formula, space group, case, functional, remark, result
CaPbZr2O6, "Pmm2, #25", -, HSE06, -, computed band gap 4.59 eV
In2AsSb, "P-4m2, #115", "under biaxial strain of +3% in the (001) plane, other dimensions fixed", PBEsol, -, mean NN distance 2.759 Å; distance from antimony to the closest atom in its first coordination shell 2.847 Å; distance from Sb to its farthest first-shell neighbor 2.847 Å
TiVO4, Pmmm, -1.5% biaxial strain in the (001) plane, PBE, -, computed band gap 0.00 eV
CaFe2O4-type CaCo2O4, -, -, MS2, doubtful: it includes the strain energy of another functional's geometry, formation energy -2.09 eV atom⁻¹
TiW2NbC4, "Pmm2, #25", -, PBEsol, -, formation energy -0.19 eV atom⁻¹
InScAsCl, "R3m, #160", under an applied pressure of 2 GPa, rev-vdW-DF2, -, harmonic mean of the directional hole effective masses 1.132 mₑ
Fe2Co4InSb, R-3m, -, MACE-MPA-0 (machine-learned potential), -, G_VRH 57.56 GPa; Hill-averaged Young's modulus 156.1 GPa; C11 301.4 GPa; C12 136.4 GPa; C13 105.8 GPa; C33 326.9 GPa
HfTiSiGe, Pmm2, at 8 GPa, MACE-MPA-0 (machine-learned potential), -, V/N 15.9 Å³/atom
LuAl3O6, "R-3, #148", -, SevenNet-l3i5+D3(BJ) (machine-learned potential), -, formation energy -3.17 eV atom⁻¹
Sr5Cr2VO10, I4mm, -, PBE+U, -, "computed gap between occupied and unoccupied bands at the sampled k-points (may overestimate the band gap, reported as 0 below 0.1 eV) 0.00 eV"
TiV2MoN4, P-3m1, P-3m1 order with 9% unlike pairs, SevenNet-l3i5 (machine-learned potential), -, isotropic aggregate VS 3.236 km s⁻¹; Debye temperature from elastic constants 512.3 K
PbTiO2Se, "Pmm2, #25", in the unit cell of PbTiO2S, PBE, -, computed band gap 0.00 eV
GaAsP2Se6, "P21, #4", "(100) biaxial strain, ε = -2%", PBE0@PBE, -, computed band gap 1.50 eV
In6Ga2Te7S, "Amm2, #38", under an applied pressure of 2 GPa, PBE, -, V/N 29.1 Å³/atom
InAlP2, "P-4m2, #115", -, PBE, -, conduction-band effective mass 0.16 mₑ
MnBi2S4, R-3m, -, rev-vdW-DF2, -, density 6.098 g/cm³; mean NN distance 2.675 Å; lattice parameter a 3.918 Å; c-axis lattice parameter 36.94 Å; mean S-site bond distance (CN = 3) 2.668 Å